Calculated properties

At the DFT (r2SCAN) level, an O atom (bonded to 2 Ga and 2 Zn; 3.73 Å from the defect) at interstitial H (charge +1; as a hydroxyl; nearest metals Ga at 2.4 Å, Zn at 2.6 Å, Zn at 2.6 Å, Ga at 2.6 Å and Zn at 2.7 Å) in amorphous Ga-Zn oxide (Ga:Zn = 1:1) (remark: not checked against measurements; a learned potential made the glass; without the cell's charged background, about 0.2 eV higher per unit of positive charge; with the core hole its sign may differ) shows an initial-state O 1s core-level binding energy shift relative to the O average in the defect-free film of 0.65 eV and a ΔE_B(O 1s, initial state) with respect to the same site in the defect-free cell of 0.10 eV. According to DFT (r2SCAN), an O atom (bonded to 3 In and 1 Zn; 2.56 Å from the defect) at interstitial H (charge +1; as a hydroxyl; nearest metals Zn at 2.4 Å, In at 2.5 Å, Zn at 2.7 Å, In at 2.8 Å and Ga at 2.8 Å) in amorphous oxide with a metal composition of In:Ga:Zn = 3:1:2 (remark: not checked against measurements; a learned potential made the glass; without the cell's charged background, about 0.2 eV higher per unit of positive charge; with the core hole its sign may differ) has an initial-state O 1s core-level binding energy shift relative to the O average in the defect-free film of -0.16 eV and a ΔE_B(O 1s, initial state) with respect to the same site in the defect-free cell of 0.07 eV. According to DFT (r2SCAN), an O atom (bonded to 4 In; 3.71 Å from the defect) at an O vacancy holding two H (charge +2; as one H on metal and a hydroxyl; the missing O was bonded to 2 In and 2 Zn; nearest metals Zn at 2.2 Å, In at 2.2 Å, Zn at 2.3 Å, In at 2.6 Å and In at 2.9 Å) in amorphous In-Zn oxide (In:Zn = 2:1) (remark: not checked against measurements; a learned potential made the glass; includes a lasting rearrangement of the glass; without the cell's charged background, about 0.2 eV higher per unit of positive charge; with the core hole its sign may differ) has an initial-state O 1s core-level binding energy shift relative to the O average in the defect-free film of 0.45 eV and a ΔE_B(O 1s, initial state) with respect to the same site in the defect-free cell of 0.11 eV. According to DFT (r2SCAN), an O atom (bonded to 2 Ga and 1 Zn; 3.95 Å from the defect) at an O vacancy (charge +2; the missing O was bonded to 2 Ga and 1 Zn; nearest metals Zn at 1.9 Å, Ga at 2.5 Å, Ga at 2.8 Å, Ga at 2.8 Å and Ga at 3.2 Å) in a-Ga-Zn-O (cation ratio Ga:Zn = 2:1) (remark: not checked against measurements; a learned potential made the glass; without the cell's charged background, about 0.2 eV higher per unit of positive charge; with the core hole its sign may differ) has an initial-state O 1s core-level binding energy shift relative to the O average in the defect-free film of -0.11 eV and a ΔE_B(O 1s, initial state) with respect to the same site in the defect-free cell of 0.10 eV.